EAM (force field) gives AgTi in I4₁/amd a Debye characteristic temperature from elastic data of 263.0 K.
r²SCAN predicts that Sn3Hg3Se2Te4 in C2/m (C2/m order with 50% unlike pairs) has a formation enthalpy of -0.20 eV atom⁻¹.
r²SCAN gives GePtSiV in P4mm an electronic density of states near the Fermi level (within about 0.2 eV) of 0.629 states/eV per atom.
GGA-PBEsol gives SrNiGa6 in P4/mmm an elastic stiffness coefficient c33 of 144.3 GPa, an elastic stiffness coefficient c44 of 40.41 GPa, a ν_H of 0.261, a polycrystalline longitudinal elastic wave velocity v_l of 4.509 km/s, a polycrystalline transverse sound velocity of 2.566 km/s and a Debye characteristic temperature from elastic data of 324.1 K.
mTASK predicts that S₆Sn₅ in C2/m has a calculated bandgap energy of 0.00 eV.
HSE06 gives ordered TaW₀.₅Mo₀.₅Co₄ in P3m1 a calculated bandgap energy of 0.00 eV.
r²SCAN predicts that Ni3Ag2PtCu9 in Cm has an electronic density of states near the Fermi level (within about 0.4 eV) of 0.552 states/eV per atom, a spin polarization near the Fermi level of -38.99 % and a maximum local spin moment of 0.543 μ_B.
M06-SX gives PbZnSe2 in P4/mmm a calculated bandgap energy of 0.00 eV.
HSE06 gives ordered Mg₀.₁₂₅Zn₀.₈₇₅S₀.₈₇₅Se₀.₁₂₅ in P3m1 (same cell size and shape as CdZn₇S₇Se) a calculated direct gap E_g,dir of 2.866 eV and an optical transition energy (median) of 7.377 eV.
MACE-MPA-0 (machine-learned potential) gives Fe₂Mn in Immm (remark: not the ground state) a formation enthalpy of 0.05 eV atom⁻¹.
PBE0-1/3 gives silicon diselenide (SiSe₂) in P2₁/c (uniaxial ε_[010] = -3%, ε_⊥ = 0) a calculated bandgap energy of 4.37 eV. When unstrained SiSe2 (phase not stated) is measured, the band gap is 2.4 eV.
GGA-PBEsol gives D03 trimanganese silicide (remark: doubtful) a cell parameter a of 5.564 Å, a mass density of 7.438 g cm⁻³ and an avg. NN distance r_NN of 2.409 Å. In experiments on it, a = 5.726 Å (DO3, powder, X-ray diffraction) and the density is 6.71 g/cm³ (low temperature form, pycnometry).